Simulation summary

r²SCAN+rVV10 gives the reaction O-H* + Sn(NMe2)4 → O-Sn(NMe2)3* + HNMe2 (first ligand exchange) on amorphous SiO2 with 4.1 OH/nm² (surface supercell of 1.45 nm²) (remark: this method missed its lab check on barriers; no saddle was found; one patch of a glass that a learned potential made; the barrier from the intact adsorbed state is unknown) an activation barrier (from the start of the path) of 0.00 eV and an overall barrier (largest rise from any state to a later one, desorption included) of 0.52 eV.
CCSD(T)//ωB97X-D3(BJ) gives AuI⁺ formation from gas-phase AuI2 (e⁻ + AuI2 → AuI⁺ + I + 2e⁻) (remark: not checked against measurements) a thermochemical threshold energy at 0 K of 10.81 eV.
rev-vdW-DF2 gives the reaction AlClF* → AlF* + Cl* on Al/Ni-terminated NiAl(110) (remark: this method missed its lab check; the saddle has no imaginary mode on a rigid slab) an activation barrier from the adsorbed reactant of 0.60 eV.
PBEsol ΔSCF on r²SCAN+rVV10 geometries gives a C atom (bonded to H, C and N; one of 2 alike) of intact adsorbed 1,3-dimethylimidazol-2-ylidene on Mo(110), with half a layer of O in threefold hollows (2×1) (coverage 0.89 per nm²) (remark: not checked against measurements) a core-level C 1s binding-energy shift (relative to C bonded to H, C and N in gaseous IMe, after adding the adsorbate-free surface's work function) of -0.01 eV.
PBE0-D3(BJ)//ωB97X-D3(BJ) predicts that the gas-phase dissociative electron attachment e⁻ + SiH3(OMe) → SiH3⁻ + OCH3 (remark: not checked against measurements) has a thermochemical threshold energy at 0 K of 3.08 eV.
ωB97M-V with measured sublimation enthalpies and rev-vdW-DF2's formation energy of the solid predicts that the reaction Ta(CH3O)5(g) + 4 SiH3Cl(g) → TaSi2(s) + 2 SiCl2(g) + 5 CO(g) + 27/2 H2(g) (remark: this method missed its lab check) has a reaction enthalpy at 298 K of 9.79 eV.
transition-state theory on HSE06-D3(BJ)//r²SCAN+rVV10 gives bis(ethylcyclopentadienyl)ruthenium adsorbed on a full inhibitor layer of butylamine (bound by BuNH2 → C4H11N*; 1.7 per nm²), less one molecule per cell, on amorphous Si3N4 with 4.3×10¹⁴ cm⁻² NH2 and 4.3×10¹⁴ cm⁻² NH (supercell area 1.16 nm², p_gas = 10 Pa) (remark: not checked against measurements; one patch of a glass that a learned potential made; the slab has a lower form; with estimated vibrations) a log10 of the equilibrium fractional coverage by the intact molecule, ignoring reactions (250 °C) of -4.4.
r2SCAN gives the N–N complex (N_i–N_i) in monoclinic HfO2 in P21/c (charge +2, at a 3-fold site of O, C1 symmetry, atom: the other of the defect's two N, with 1 N, 1 O and 4 Hf as neighbours) a single-atom (Einstein) wavenumber (stiffest axis, with all other atoms held) of 1300 cm-1, a single-atom (Einstein) wavenumber (middle axis, with all other atoms held) of 1047 cm-1 and a single-atom (Einstein) wavenumber (softest axis, with all other atoms held) of 441 cm-1.
rev-vdW-DF2 gives an adatom of In on free-standing monolayer 1T-SnS2 (remark: a shallow level, mostly set by the cell's size; depends on the cell's size; such values missed their lab check) a transition level above valence band (+1/0) of 1.09 eV, a transition level below conduction band (+1/0) of 0.40 eV and a transition level relative to the vacuum level (+1/0) of -5.86 eV.
r2SCAN gives interstitial B at the Σ5(310)[001] STGB in CsCl-type RuAl (segregant areal density 3.55 nm^-2) (remark: the solute changed the boundary's structure) a shortest B-Ru distance of 2.03 Å, a shortest B-Al distance of 2.31 Å, a Bader charge of the B solute of -0.23 e and an expansion normal to the boundary, relative to the clean one of 0.20 Å.
a collision-limit estimate on ωB97M(2)//PBE0-D3(BJ) with Lindemann falloff predicts that the gas-phase reaction Al(CH3O)Cl2 → Al(HCHO)Cl2 + H (remark: not checked against measurements) has a log10 of an upper bound on the rate constant in s⁻¹ (300 °C, in 100 Pa of N2) of -19.1.
optB88-vdW//rev-vdW-DF2 gives IrH(CO)2* → IrH(CO)* + CO* on Ir(111) (remark: the same calculation in rev-vdW-DF2 missed its lab check) an activation barrier from the adsorbed reactant of 0.24 eV.